DFT results

CdZnSb3I (Cc) by DFT (LDA) (remark: doubtful) => hole mass (harmonic mean over directions) 0.587 m_e
Al4PSb2As (I-4) by DFT-PBEsol => hole mass (harmonic mean over directions) 0.261 m_e, shear modulus (Hill average) 34.69 GPa, Young's modulus (Hill average) 88.40 GPa, highest zone-centre vibration of the computed cell 397.9 cm⁻¹, energy of mixing from Al4PAs3 and Al4PSb3 in the I-42m structure 4.707 meV/atom, Poisson's ratio (Hill average) 0.274
PbCdSSe (R3m) by DFT-PBEsol => hole mass (harmonic mean over directions) 0.455 m_e
CdInGaS4 (Ama2) by DFT-r2SCAN => hole mass (harmonic mean over directions) 0.694 m_e, energy of mixing from CdIn2S4 and CdGa2S4 in the Ama2 structure -22.58 meV/atom
SnSi$_{3}$GeC$_{5}$ (C222$_{1}$) by GFN1-xTB (tight binding) (remark: doubtful) => hole mass (harmonic mean over directions) 0.764 m_e
Mg2Cd2SSeTe2 (No. 25) by DFT-PBEsol (remark: doubtful) => hole mass (harmonic mean over directions) 0.299 m_e
Pb$_{2}$CdHg$_{3}$Se$_{2}$Te$_{4}$ (Cm) by DFT-PBEsol => hole mass (harmonic mean over directions) 0.548 m_e, energy of mixing from PbCd2SeTe2 and PbHg2SeTe2 in the Cm structure 4.060 meV/atom
RbLaF$_{4}$ (R-3m) by PBEsol+D3(BJ) (remark: doubtful) => hole mass (harmonic mean over directions) 4.059 m_e
Ga2InAlO6 (R3, no. 146) by DFT (LDA) (remark: doubtful) => hole mass (harmonic mean over directions) 1.484 m_e
GeHf$_{2}$N$_{4}$ (Pm) by DFT-PBEsol (remark: doubtful) => hole mass (harmonic mean over directions) 2.220 m_e
Pb4TeSSe2 (I4/mmm, no. 139) by DFT-PBE (remark: doubtful: the gap is so narrow that the bands may be inverted) => hole mass (harmonic mean over directions) 0.116 m_e
InGaAl2O6 (R3) by PBE+D3(BJ) (remark: doubtful) => hole mass (harmonic mean over directions) 1.713 m_e
Sr3CaSe4 (Pm-3m) by DFT-PBEsol => hole mass (harmonic mean over directions) 0.389 m_e, shear modulus (Hill average) 30.25 GPa, Young's modulus (Hill average) 74.68 GPa, highest zone-centre vibration of the computed cell 161.0 cm⁻¹, energy of mixing from SrSe and CaSe in the Fm-3m structure 18.05 meV/atom, Poisson's ratio (Hill average) 0.235
HfSSe (C2/m), sheet, 2 layers by r2SCAN+rVV10 => hole mass (harmonic mean over directions) 0.226 m_e
Ba$_{2}$SrHf$_{3}$O$_{9}$ (Cmmm) by DFT-r2SCAN (remark: doubtful) => hole mass (harmonic mean over directions) 1.250 m_e
Mg3CdHg5Zn3S12 (P31m) by DFT-PBEsol => hole mass (harmonic mean over directions) 0.293 m_e, energy of mixing from MgCd2ZnS4 and MgHg2ZnS4 in the P3m1 structure 0.073 meV/atom
Zn4Te3Se (P-43m) by DFT-PBEsol => hole mass (harmonic mean over directions) 0.184 m_e, shear modulus (Hill average) 24.64 GPa, Young's modulus (Hill average) 64.04 GPa, highest zone-centre vibration of the computed cell 190.2 cm⁻¹, energy of mixing from ZnTe and ZnSe in the F-43m structure 16.27 meV/atom, Poisson's ratio (Hill average) 0.299
WS$_{2}$ (P6$_{3}$/mmc), isolated sheet, 1 layer by PBE+D3(BJ) => hole mass (harmonic mean over directions) 0.419 m_e
Hf$_{3}$S$_{4}$Se$_{2}$ (Cm) by DFT-PBE => hole mass (harmonic mean over directions) 0.286 m_e
Sc$_{3}$AlInN$_{5}$ (Imm2) by DFT-PBE => hole mass (harmonic mean over directions) 0.468 m_e
CdMgNa4Cl8 (P2/m, no. 10) by PW91 => hole mass (harmonic mean over directions) 1.568 m_e
BiSbSe$_{2}$I$_{2}$ (P2$_{1}$/m), isolated sheet, 1 layer by PBE+D3(BJ) => hole mass (harmonic mean over directions) 1.150 m_e
InGa2Al2As5 (R3m) by DFT-PBE (remark: doubtful: the gap is so narrow that the bands may be inverted) => hole mass (harmonic mean over directions) 0.094 m_e
Zn$_{4}$SnSiO$_{8}$ (F-43m) by DFT-r2SCAN (remark: doubtful: two programs disagree under PBEsol) => hole mass (harmonic mean over directions) 2.373 m_e
Zn$_{2}$GaAl$_{3}$O$_{8}$ (R-3m) by DFT-PBEsol (remark: doubtful) => hole mass (harmonic mean over directions) 0.827 m_e
alpha-ZrNBr, isolated sheet, 1 layer by DFT (LDA) => hole mass (harmonic mean over directions) 0.474 m_e
2H-WTe2 (P63/mmc), sheet, 4 layers by LDA (VWN) (remark: doubtful) => hole mass (harmonic mean over directions) 0.420 m_e
rucklidgeite (PbBi$_{2}$Te$_{4}$) by r2SCAN+rVV10 => hole mass (harmonic mean over directions) 0.186 m_e
ordered Al$_{0.75}$Ga$_{0.25}$P (P-43m) by DFT-PBE => hole mass (harmonic mean over directions) 0.312 m_e
Al$_{6}$P$_{3}$As$_{2}$Sb (C2) by DFT-PBEsol => hole mass (harmonic mean over directions) 0.273 m_e
GeS2 (P42/nmc), sheet, 2 layers by PBE+D3(BJ) (remark: doubtful) => hole mass (harmonic mean over directions) 0.698 m_e
Be$_{2}$CdZnTe$_{3}$Se (Cm) by DFT-PBEsol => hole mass (harmonic mean over directions) 0.252 m_e, shear modulus (Hill average) 28.16 GPa, Young's modulus (Hill average) 72.24 GPa, highest zone-centre vibration of the computed cell 494.1 cm⁻¹, energy of mixing from Be2CdZnTe4 and Be2CdZnSe4 in the Cm structure -5.803 meV/atom